r²SCAN run on Al1 Ir5 Mg2 Si2 [P4/mbm] finished: free-carrier plasma energy without interband screening = 3.71 eV, minimum Drude plasma frequency over polarization directions = 2.74 eV, lowest plasmon frequency = 21.24 eV, −ε_1/ε_2 at 633 nm = 0.04, solar absorptance at zero transmittance = 43 %, light transmittance τ_v of a 10 nm layer = 35 %
r²SCAN run on TmRu2Si2 [I4/mmm] finished: free-carrier plasma energy without interband screening = 4.69 eV, minimum Drude plasma frequency over polarization directions = 4.29 eV, lowest plasmon frequency = 18.45 eV, solar absorptance at zero transmittance = 48 %, light transmittance τ_v of a 10 nm layer = 30 %, spectral width of the hyperbolic regime = 0.00 eV
r²SCAN run on Ni3 Si1 Y2 [P6₃/mmc] finished: free-carrier plasma energy without interband screening = 3.06 eV, minimum Drude plasma frequency over polarization directions = 2.52 eV, lowest plasmon frequency = 15.68 eV, solar absorptance at zero transmittance = 42 %, light transmittance τ_v of a 10 nm layer = 21 %, spectral width of the hyperbolic regime = 0.00 eV
r²SCAN run on Ta4InC3 [P63/mmc] finished: free-carrier plasma energy without interband screening = 3.41 eV, minimum Drude plasma frequency over polarization directions = 2.36 eV, lowest plasmon frequency = 21.56 eV, solar absorptance at zero transmittance = 45 %, light transmittance τ_v of a 10 nm layer = 13 %, spectral width of the hyperbolic regime = 0.00 eV
r²SCAN run on SrRh6GeAs3 [P-6m2] finished: free-carrier plasma energy without interband screening = 3.13 eV, minimum Drude plasma frequency over polarization directions = 3.07 eV, lowest plasmon frequency = 18.47 eV, solar absorptance at zero transmittance = 46 %, light transmittance τ_v of a 10 nm layer = 21 %, spectral width of the hyperbolic regime = 0.00 eV
r²SCAN run on Ga1 Ge4 Pd3 Y2 [P-4m2] finished: free-carrier plasma energy without interband screening = 4.08 eV, minimum Drude plasma frequency over polarization directions = 2.32 eV, lowest plasmon frequency = 15.23 eV, solar absorptance at zero transmittance = 44 %, light transmittance τ_v of a 10 nm layer = 25 %, spectral width of the hyperbolic regime = 0.00 eV
r²SCAN run on Ga3 Pd2 Sr2 [C2/m] finished: free-carrier plasma energy without interband screening = 3.98 eV, minimum Drude plasma frequency over polarization directions = 3.24 eV, lowest plasmon frequency = 11.98 eV, −ε_1/ε_2 at 633 nm = 0.27, solar absorptance at zero transmittance = 42 %, light transmittance τ_v of a 10 nm layer = 34 %
r²SCAN run on As1 Ge1 Ir2 Sr1 [I4mm] finished: free-carrier plasma energy without interband screening = 3.64 eV, minimum Drude plasma frequency over polarization directions = 3.56 eV, lowest plasmon frequency = 15.68 eV, solar absorptance at zero transmittance = 52 %, light transmittance τ_v of a 10 nm layer = 31 %, spectral width of the hyperbolic regime = 0.00 eV